Q: What does r²SCAN+D3(BJ) give for C2BiO3 (C2/m)?
A: The harmonic average of the effective mass of holes over crystal directions is 0.679 mₑ.

Task: estimate the DFT-r2SCAN result for Lu₂S₂Te (Immm, no. 71).
Answer: harmonic average of the effective mass of holes over crystal directions 0.332 mₑ

Q: What does r²SCAN+SOC give for Sr₃Li₂Mg₂P₄ (P3̄m1, no. 164)?
A: The harmonic average of the effective mass of holes over crystal directions is 0.470 mₑ.

Task: estimate the DFT-r2SCAN result for Ba₂Ag₂SeTeF₂ (P4mm, no. 99).
Answer: harmonic average of the effective mass of holes over crystal directions 0.609 mₑ

Task: estimate the SCAN result for titanium orthosilicate (Pmc2₁, no. 26).
Answer: harmonic average of the effective mass of holes over crystal directions 3.627 mₑ

Task: estimate the DFT-r2SCAN result for CsRbSn₂O₃ (R3̄m, no. 166).
Answer: harmonic average of the effective mass of holes over crystal directions 0.267 mₑ

Task: estimate the DFT-r2SCAN result for Sc4AlN5 (Immm).
Answer: harmonic average of the effective mass of holes over crystal directions 0.380 mₑ, modulus of rigidity (Hill average) 164.2 GPa, Young's modulus E in the Hill approximation 394.0 GPa, Hill-averaged Poisson ratio 0.200 and longitudinal acoustic velocity (polycrystalline average) 10.18 km/s

Task: estimate the DFT-r2SCAN result for Ag₂BiGaS₄ (I4̄, no. 82).
Answer: harmonic average of the effective mass of holes over crystal directions 0.738 mₑ

Task: estimate the DFT-PBEsol result for BeZn₅S₄Te₂ (P3m1, no. 156).
Answer: harmonic average of the effective mass of holes over crystal directions 0.308 mₑ, modulus of rigidity (Hill average) 33.35 GPa, Young's modulus E in the Hill approximation 86.03 GPa, elastic stiffness c11 115.8 GPa and elastic stiffness c12 48.33 GPa

Q: What does DFT-r2SCAN give for CsBa₂O₆I (R3, no. 146) (remark: doubtful)?
A: The harmonic average of the effective mass of holes over crystal directions is 3.246 mₑ.

Q: What does DFT-PBEsol give for CsAsH2 (Cm) (remark: doubtful)?
A: The harmonic average of the effective mass of holes over crystal directions is 1.105 mₑ.

Task: estimate the WC result for ordered Ga₂Te₁.₅S₀.₅Se (Cm, no. 8).
Answer: harmonic average of the effective mass of holes over crystal directions 0.246 mₑ

Q: What does DFT-PBEsol give for Lu₂AsPO₈ (I4̄m2, no. 119)?
A: The harmonic average of the effective mass of holes over crystal directions is 3.940 mₑ, the modulus of rigidity (Hill average) is 66.02 GPa, the Young's modulus E in the Hill approximation is 172.7 GPa, the max. Γ phonon freq. (computed cell) is 1017 cm^-1, the excess enthalpy over a mechanical mixture of I41/amd LuPO₄ and I41/amd LuAsO₄ is 6.780 meV atom⁻¹ and the Hill-averaged Poisson ratio is 0.308.

Task: estimate the HLE17 result for SrZrF6 (Fm-3m) (remark: doubtful).
Answer: harmonic average of the effective mass of holes over crystal directions 7.909 mₑ

Task: estimate the vdW-DF2 result for Ge2BiGaTe5 (Cm).
Answer: harmonic average of the effective mass of holes over crystal directions 0.328 mₑ

Q: What does WC give for Ca2TiSnO6 (Fm-3m) (remark: doubtful)?
A: The harmonic average of the effective mass of holes over crystal directions is 1.091 mₑ.

Task: estimate the DFT (LDA) result for K₂ScSbS₄ (P2/m, no. 10).
Answer: harmonic average of the effective mass of holes over crystal directions 0.601 mₑ

Q: What does HISS+SOC give for ordered LiGaSe₀.₅S₁.₅ (C2, no. 5)?
A: The harmonic average of the effective mass of holes over crystal directions is 0.573 mₑ, the modulus of rigidity (Hill average) is 24.73 GPa, the Young's modulus E in the Hill approximation is 63.49 GPa, the max. Γ phonon freq. (computed cell) is 382.5 cm^-1, the excess enthalpy over a mechanical mixture of I4̄2d LiGaS₂ and I4̄2d LiGaSe₂ is 4.017 meV atom⁻¹ and the Hill-averaged Poisson ratio is 0.284.

Q: What does DFT-r2SCAN give for AgZn2AlSO3 (Cm)?
A: The harmonic average of the effective mass of holes over crystal directions is 2.425 mₑ, the max. Γ phonon freq. (computed cell) is 727.4 cm^-1 and the excess enthalpy over a mechanical mixture of I4̄2m AgZn₂AlS₄ and I4̄2m AgZn₂AlO₄ is 33.69 meV atom⁻¹.

Q: What does DFT-r2SCAN give for Sr₂MgN₆C₆O₆ (R3̄, no. 148)?
A: The harmonic average of the effective mass of holes over crystal directions is 2.865 mₑ.

Q: What does BLYP give for MgAl₂HfO₆ (R3, no. 146) (remark: doubtful)?
A: The harmonic average of the effective mass of holes over crystal directions is 2.454 mₑ.

Q: What does r²SCAN+D3(BJ)-ATM give for ordered CuGaSe₀.₅S₁.₅ (C2, no. 5)?
A: The harmonic average of the effective mass of holes over crystal directions is 0.398 mₑ and the excess enthalpy over a mechanical mixture of I4̄2d CuGaSe₂ and I4̄2d CuGaS₂ is 4.820 meV atom⁻¹.

Q: What does DFT-r2SCAN give for Sn₄AsI₃Br₂ (C2/m, no. 12)?
A: The harmonic average of the effective mass of holes over crystal directions is 0.131 mₑ, the max. Γ phonon freq. (computed cell) is 159.4 cm^-1 and the excess enthalpy over a mechanical mixture of C2/m Sn₄AsI₅ and C2/m Sn₄AsBr₅ is 0.066 meV atom⁻¹.

Task: estimate the DFT-PBEsol result for ordered KNa₀.₅Li₀.₅Te₀.₂₅Se₀.₇₅ (Fmm2, no. 42) (remark: doubtful).
Answer: harmonic average of the effective mass of holes over crystal directions 1.103 mₑ

Task: estimate the DFT-r2SCAN result for Cd2SbI (I-42d).
Answer: harmonic average of the effective mass of holes over crystal directions 0.665 mₑ and max. Γ phonon freq. (computed cell) 196.8 cm^-1

Task: estimate the AM05 result for SnHgS₂ (P3̄m1, no. 164) (remark: doubtful: the gap is so narrow that the bands may be inverted).
Answer: harmonic average of the effective mass of holes over crystal directions 0.590 mₑ

Task: estimate the MS0 result for SrCaYAgSe₄ (P2/m, no. 10).
Answer: harmonic average of the effective mass of holes over crystal directions 0.609 mₑ and excess enthalpy over a mechanical mixture of P2/m Ca₂YAgSe₄ and P2/m Sr₂YAgSe₄ -12.07 meV atom⁻¹

Task: estimate the DFT-PBEsol result for ordered Mg₀.₂₅Cd₀.₅Zn₀.₂₅Te (P4̄2m, no. 111).
Answer: harmonic average of the effective mass of holes over crystal directions 0.223 mₑ, modulus of rigidity (Hill average) 15.12 GPa, Young's modulus E in the Hill approximation 40.48 GPa, elastic stiffness c11 55.17 GPa and elastic stiffness c12 35.54 GPa

Task: estimate the AM05 result for ordered PbZn₁.₅Cd₀.₅O₃ (C2, no. 5).
Answer: harmonic average of the effective mass of holes over crystal directions 0.844 mₑ

Q: What does rev-vdW-DF2 give for Na₂TlTaSe₄ (I4̄2m, no. 121)?
A: The harmonic average of the effective mass of holes over crystal directions is 0.687 mₑ.

Task: estimate the rMS-RPBEl result for AgTlTe (Cmcm).
Answer: harmonic average of the effective mass of holes over crystal directions 0.367 mₑ

Q: What does r²SCAN+D3(BJ) give for La2WN4 (Fddd)?
A: The harmonic average of the effective mass of holes over crystal directions is 1.296 mₑ.